Computed values

Formula	Symmetry	System	observed	Method	Remark	Vacuum work function [eV]
MoNi3	Pmmn	(001) surface, 8.8 Å film	-	r2SCAN meta-GGA	-	4.47
Sc2ZrO	P63/mmc	(10-10) surface, 10.9 Å film	-	vdW-DF3-opt1	-	3.17
NbAu2	P6/mmm	(10-10) surface, 4.0 Å film	-	r2SCAN+SOC	-	5.35
S2 Se2 Ta1 W1	-	freestanding sheet	-	DFT (PBEsol)	doubtful	5.73
Hf2N	Pnnm	(001) surface, 9.6 Å film	-	r2SCAN meta-GGA	-	3.27
tetragonal Al3 Ru4 W1(100)	I4/mmm, tetragonal	6.4 Å slab	-	r2SCAN meta-GGA	-	4.89
cubic In1 Pd3(311)	Pm-3m, cubic	6.0 Å slab	-	HSE06 hybrid DFT	-	4.54
tetragonal Au1 In3 Zr4(110)	P4/mmm, tetragonal	8.8 Å slab	-	HSE06 hybrid DFT	-	3.89
Sc2Ag3Ga2	Cmmm	(110) surface, 12.0 Å film	-	DFT (PBEsol)	doubtful: the differences between the cells may be largely numerical noise or rounding	3.95
monoclinic ruthenia(100)	C2/m, monoclinic	20.7 Å slab	RuO2 (P42/mnm): work function 5.1 eV	vdW-DF-cx	-	5.68
Nb4 W3	-	(0001) surface slab, ~13 Å thick ({111} of the parent cubic lattice), outermost W replaced by Mo	-	DFT (PBEsol)	-	4.16
Ge1 Rh1 Ru1 Ta1	-	(100) surface slab, thickness t ≈ 8 Å	-	r2SCAN meta-GGA	-	4.59
Fe2Ir3Zn	P4/mmm	(101) surface, 10.4 Å film	-	DFT (PBEsol)	-	4.67
rhombohedral Fe4 Mn1(0001)	R-3m, rhombohedral	8.0 Å slab	-	r2SCAN meta-GGA	-	3.83
rhombohedral Ni3 Pd1(11-20)	R-3m, rhombohedral	3.9 Å slab	-	DFT-LDA	-	4.59
Sc2TiZn6	P6/mmm	(10-10) surface, 6.4 Å film	-	r2SCAN meta-GGA	-	4.17
hexagonal Cu3 Ga2 Y1(10-10)	P63/mmc, hexagonal	10.6 Å slab	-	r2SCAN+rVV10	-	4.44
Ag2Sn	I4/mmm	(100) surface, 5.5 Å film	-	DFT (PBEsol)	-	4.03
Ag3O4	-	(010) film, about 9 Å thick, with C for the outermost O	-	r2SCAN meta-GGA	-	4.49
tetragonal Ga1 Ni7 P2(100)	I4/mmm, tetragonal	7.2 Å slab	-	r2SCAN+rVV10	-	4.76
diiron carbide	-	(010) surface slab, thickness ≈ 10 Å, Ni substituted for the outermost Fe	-	r2SCAN meta-GGA	doubtful	5.12
hexagonal C2 In1 Sb1 V4(11-20)	P-6m2, hexagonal	7.7 Å slab	-	HISS	-	4.08
monoclinic In5 Pd6 Zn1(010)	C2/m, monoclinic	13.7 Å slab	-	r2SCAN meta-GGA	-	4.52
hexagonal Al6 Ni1 Zn2(10-10)	P-62m, hexagonal	17.9 Å slab	-	HSE12s	doubtful	4.45
tetragonal Pt1 Ta1(110)	P4/mmm, tetragonal	9.9 Å slab	-	BEEF-vdW	-	4.67
orthorhombic Mo1 Re1 S4	Pmmn, orthorhombic	freestanding sheet, layer count 2	-	rev-vdW-DF2	-	4.66
Ti4RuAg	P4/mmm	(110) surface, 6.4 Å film	-	HSE06 hybrid DFT	-	4.13
tetragonal Cr1 V7(100)	I4/mmm, tetragonal	10.4 Å slab	-	r2SCAN meta-GGA	-	4.87
La1 Ru1 Sn1	-	(001) surface slab, approximately 10 Å thick, indexed in the ordered unit cell, with Lu on the outermost La sites	-	DFT-LDA	-	3.58
Ag2Te3	Immm	(010) surface, 13.0 Å film	-	r2SCAN+D3(BJ)	doubtful	3.85
rhombohedral Ag1 Cr1 Te2(11-20)	R-3m, rhombohedral	3.9 Å slab	-	MGGAC	-	5.53
tetragonal Bi2 Cu2 O2 S1 Se1	P4mm, tetragonal	freestanding sheet, layer count 3	-	rVV10	doubtful	6.11